Simulation summary

Formula; Space group; Case; Method; Result
Si3B10C; Cm, monoclinic; -; r²SCAN; "density 2.51 g cm⁻³; cohesive energy 5.96 eV/atom"
Mn4NiSi5; P212121, orthorhombic; -; r²SCAN; enthalpy of formation -0.34 eV/atom
Nb3O; R-3c, rhombohedral; (11-23) face; r²SCAN; workfunction 4.13 eV
Ir2SnSi; Pmmn, orthorhombic; -; r²SCAN; "rigidity modulus 81 GPa; Young's modulus 214 GPa"